Simulation summary

transition-state theory on r2SCAN-D4//PBE0-D3(BJ) predicts that the gas-phase reaction As(OiPr)3 → AsH(OiPr)2 + Me2CO (remark: not checked against measurements) has a log10 k∞ (s⁻¹) at 200 °C of -7.2, a log10 k∞ (s⁻¹) at 300 °C of -3.6 and a log10 k∞ (s⁻¹) at 400 °C of -1.1. transition-state theory on ωB97M(2)//PBE0-D3(BJ) predicts that the gas-phase reaction Ge(iBu)Cl3 → GeHCl3 + Me2C=CH2 (remark: not checked against measurements) has a log10 k∞ (s⁻¹) at 200 °C of -21.6, a log10 k∞ (s⁻¹) at 300 °C of -15.6 and a log10 k∞ (s⁻¹) at 400 °C of -11.3. transition-state theory on ωB97M-V//PBE0-D3(BJ) predicts that the gas-phase reaction Ti(C5Me5)H(OMe)2 → Ti(C5Me5)(OMe) + MeOH (remark: not checked against measurements; the saddle lies below the separated products; the program warned about an electronic state; the products need a change of spin) has a log10 k∞ (s⁻¹) at 200 °C of -11.5, a log10 k∞ (s⁻¹) at 300 °C of -7.1 and a log10 k∞ (s⁻¹) at 400 °C of -4.0. transition-state theory on PBE0-D3(BJ) predicts that the gas-phase reaction ZnEtCl → ZnHCl + C2H4 (remark: not checked against measurements) has a log10 k∞ (s⁻¹) at 200 °C of -11.2, a log10 k∞ (s⁻¹) at 300 °C of -6.9 and a log10 k∞ (s⁻¹) at 400 °C of -3.9. transition-state theory on PBE0-D3(BJ) gives the gas-phase reaction GaH2(NMe2) → GaH3 + MeN=CH2 (remark: not checked against measurements) a log10 k∞ (s⁻¹) at 200 °C of -4.3, a log10 k∞ (s⁻¹) at 300 °C of -1.2 and a log10 k∞ (s⁻¹) at 400 °C of 1.0. transition-state theory on PBE0-D3(BJ) gives the gas-phase reaction Hf(NMe2)3(NiPr2) → Hf(NHiPr)(NMe2)3 + propene (remark: not checked against measurements) a log10 k∞ (s⁻¹) at 200 °C of -17.6, a log10 k∞ (s⁻¹) at 300 °C of -12.2 and a log10 k∞ (s⁻¹) at 400 °C of -8.5. transition-state theory on CCSD(T)//PBE0-D3(BJ) gives the gas-phase reaction B(vinyl)Cl2 → BHCl2 + C2H2 (remark: not checked against measurements) a log10 k∞ (s⁻¹) at 200 °C of -15.2, a log10 k∞ (s⁻¹) at 300 °C of -10.2 and a log10 k∞ (s⁻¹) at 400 °C of -6.7. transition-state theory on CCSD(T)//PBE0-D3(BJ) predicts that the gas-phase reaction SnH3(OMe) → SnH4 + HCHO (remark: not checked against measurements) has a log10 k∞ (s⁻¹) at 200 °C of -13.0, a log10 k∞ (s⁻¹) at 300 °C of -8.5 and a log10 k∞ (s⁻¹) at 400 °C of -5.3. transition-state theory on CCSD(T)//PBE0-D3(BJ) gives the gas-phase reaction RuHF4 → RuF3 + HF (remark: not checked against measurements; a lower saddle may have been missed) a log10 k∞ (s⁻¹) at 200 °C of 6.7, a log10 k∞ (s⁻¹) at 300 °C of 8.0 and a log10 k∞ (s⁻¹) at 400 °C of 8.9. transition-state theory on PBE0-D3(BJ) gives the gas-phase reaction Ti(vinyl)(NMe2)3 → TiH(NMe2)3 + C2H2 (remark: not checked against measurements) a log10 k∞ (s⁻¹) at 200 °C of -10.5, a log10 k∞ (s⁻¹) at 300 °C of -6.4 and a log10 k∞ (s⁻¹) at 400 °C of -3.4. transition-state theory on CCSD(T)//PBE0-D3(BJ) predicts that the gas-phase reaction GeH3(OMe) → GeH2 + MeOH (remark: not checked against measurements) has a log10 k∞ (s⁻¹) at 200 °C of -12.5, a log10 k∞ (s⁻¹) at 300 °C of -7.9 and a log10 k∞ (s⁻¹) at 400 °C of -4.7. transition-state theory on ωB97M-V//PBE0-D3(BJ) gives the gas-phase reaction PH2(OSiMe3) → PH + SiMe3(OH) (remark: not checked against measurements; the products need a change of spin) a log10 k∞ (s⁻¹) at 200 °C of -16.7, a log10 k∞ (s⁻¹) at 300 °C of -11.4 and a log10 k∞ (s⁻¹) at 400 °C of -7.7. transition-state theory on CCSD(T)//PBE0-D3(BJ) gives the gas-phase reaction GaH2(NH2) → GaH + NH3 (remark: not checked against measurements) a log10 k∞ (s⁻¹) at 200 °C of -15.0, a log10 k∞ (s⁻¹) at 300 °C of -10.0 and a log10 k∞ (s⁻¹) at 400 °C of -6.4. transition-state theory on CCSD(T)//PBE0-D3(BJ) predicts that the gas-phase reaction InCl2(NEt2) → InHCl2 + EtN=CHMe (remark: not checked against measurements) has a log10 k∞ (s⁻¹) at 200 °C of -3.6, a log10 k∞ (s⁻¹) at 300 °C of -0.7 and a log10 k∞ (s⁻¹) at 400 °C of 1.4. transition-state theory on ωB97M-V predicts that the gas-phase reaction SnH2 → Sn + H2 (remark: not checked against measurements; spin-contaminated; the products need a change of spin) has a log10 k∞ (s⁻¹) at 200 °C of -1.8, a log10 k∞ (s⁻¹) at 300 °C of 0.8 and a log10 k∞ (s⁻¹) at 400 °C of 2.7. transition-state theory on r2SCAN-D4//PBE0-D3(BJ) gives the gas-phase reaction Ga(nPr)3 → GaH(nPr)2 + propene (remark: not checked against measurements) a log10 k∞ (s⁻¹) at 200 °C of 0.3, a log10 k∞ (s⁻¹) at 300 °C of 2.6 and a log10 k∞ (s⁻¹) at 400 °C of 4.3.